First-principles data

When the V_Si defect in 2H-silicon carbide (P6_3mc) is calculated with hybrid DFT (HSE06), the zero phonon line (electron capture at charge +2) is 1.88 eV, the relaxation energy (electron capture at charge +2) is 0.30 eV, the mean phonon energy (electron capture at charge +2) is 93 meV, the lower bound on the Huang Rhys factor (electron capture at charge +2) is 3.2, the classical barrier to nonradiative capture (electron capture at charge +2) is 2.10 eV and the emission peak if radiative (electron capture at charge +2) is 1.58 eV. We ran hybrid DFT (HSE06) on a random substitutional alloy of Ge0.875Zn0.125Se (Pnma) and found that its computed band gap is 1.7 eV.